Computed values

When O_i migration in N5Ta4 (I4/m, No. 87) (migration saddle of highest energy along [001], O surrounded by 1 N, off-site N host atoms) is calculated with r2SCAN, the lower local-mode energy ħω_⊥ of oxygen transverse to the path (frozen host) is 79 meV and the vibrational quantum of O for the higher of two modes orthogonal to the reaction coordinate (rigid host) is 109 meV.

When the O interstitial in NNb (P-6m2, No. 187) (lowest-energy site, O coordinated by 3 Nb and 6 N) is calculated with r2SCAN, the smallest ħω of the three localized O modes in a rigid host lattice is 45 meV, the O LVM energy (middle of 3 modes, fixed host) is 106 meV and the energy of the highest of the three local vibrational modes of O in a frozen host lattice is 106 meV.